Simulation summary

DFT-PBEsol run on Ba₆CaMg, (100)-oriented slab, ~10 Å thick ({110} of the parent tetragonal lattice), outermost Ca replaced by Li finished: work function = 2.46 eV
DFT-r2SCAN run on Mg₄RhPd₂Au [R3̄m, #166], (112̄0) slab, 4.5 Å thick finished: work function = 3.85 eV
DFT-r2SCAN run on AgCu₄ [P4/nmm, #129], (100) slab, 10.8 Å thick (remark: doubtful: this method may have relaxed the cell to another structure than the given one) finished: work function = 4.29 eV
HISS run on Fe₄Pt₄Ni [I4/mmm, #139], (100) slab, 8.1 Å thick finished: work function = 4.38 eV
DFT-PBEsol run on Ca₂LaZn₂Ga₂ [R3̄m, #166], (112̄0) slab, 11.1 Å thick (remark: doubtful: the cells may differ in a second way, such as a distortion that only some of them made, so their differences needn't come from the stated change) finished: work function = 3.44 eV
DFT-r2SCAN run on Ta₈Nb₃ [C2/m, #12], (110) slab, 8.9 Å thick finished: work function = 4.10 eV
DFT-PBEsol run on Y₂Ge₅ [Pmmn, #59], (100) slab, 5.8 Å thick finished: work function = 3.82 eV
DFT-HSE06 run on Y3PdAg2 [P-3m1], (11-20) surface, 10.0 Å film finished: work function = 3.19 eV
vdW-DF-C09 run on FeRh₂Al₈, (001)-oriented slab, thickness ≈ 11 Å, indices referred to the ordered cell (remark: not the ground state) finished: work function = 4.40 eV
DFT (LDA) run on Sc₄SnBiN₂ [P6̄m2, #187], (112̄0) slab, 6.6 Å thick finished: work function = 3.51 eV
DFT-HSE06 run on Ag₂Cu₃ [P4/mmm, #123], (101) slab, 8.3 Å thick finished: work function = 4.14 eV
DFT-PBEsol run on Hf₂Ir [I4/mmm, #139], (100) slab, 8.1 Å thick finished: work function = 3.89 eV
BEEF-vdW run on Ta₆Nb [C2/m, #12], (100) slab, 5.1 Å thick finished: work function = 4.30 eV
r²SCAN+rVV10 run on Y5GeTe4 [I4/m], (001) surface, 6.0 Å film finished: work function = 3.33 eV
DFT-HSE06 run on TiV₃ [Cmcm, #63], (001) slab, 8.4 Å thick finished: work function = 4.62 eV
r²SCAN+SOC run on Mg₄HfAg₅ [P4/mmm, #123], (101) slab, 12.5 Å thick finished: work function = 3.85 eV
DFT-r2SCAN run on Ta₅Mo₂, (001)-oriented slab, ~14 Å slab cut parallel to the {310} planes of the cubic parent structure finished: work function = 3.74 eV
SG4 run on Nb₂W₂Mo₃ [C2/m, #12], (001) slab, 7.0 Å thick finished: work function = 3.75 eV
r²SCAN+SOC run on TaW₂Mo [F4̄3m, #216], (110) slab, 11.2 Å thick finished: work function = 4.73 eV
DFT-HSE06 run on V₁₀Co [C2/m, #12], (001) slab, 11.1 Å thick finished: work function = 3.91 eV
HISS run on PdZn₈ [I4/mmm, #139], (100) slab, 8.1 Å thick finished: work function = 3.83 eV
mBEEF run on YMnFeSi2 [I-4m2], (100) surface, 7.7 Å film (remark: doubtful) finished: work function = 4.25 eV
DFT-PBEsol run on TiMo [Pmmn, #59], (001) slab, 8.9 Å thick finished: work function = 4.57 eV
HSEsol run on MoFe₂Pt₃ [P4/mmm, #123], (110) slab, 3.8 Å thick finished: work function = 4.98 eV
r²SCAN+D3(BJ) run on YZnPS, neutral Zn vacancy in a sheet, 32-atom cell (remark: doubtful) finished: work function = 6.77 eV
DFT-PBEsol run on TiTa2C2 [C2/c], (110) surface, 17.7 Å film finished: work function = 3.85 eV
DFT-HSE06 run on AgSO₄ [I4̄, #82], (100) slab, 11.7 Å thick finished: work function = 7.92 eV
DFT-r2SCAN run on Cu3Sn, (001) film, about 10 Å thick finished: work function = 4.43 eV
DFT (LDA) run on InAlSe₃, substitutional arsenic on the selenium site (As_{Se}) (next to 3 Al) in a sheet, dopant: As, 8.33% (remark: doubtful) finished: work function = 6.35 eV
vdW-DF2 run on Ag₃Cu₇ [P4/mmm, #123], (101) slab, 8.4 Å thick finished: work function = 4.75 eV
r²SCAN+rVV10 run on NbNi₄ [Imma, #74], (100) slab, 7.6 Å thick finished: work function = 4.81 eV
HISS run on VGaO₂, (112̄0)-oriented slab, thickness ≈ 8 Å, indices referred to the ordered cell (remark: doubtful: this k-mesh is coarse for a metal) finished: work function = 3.79 eV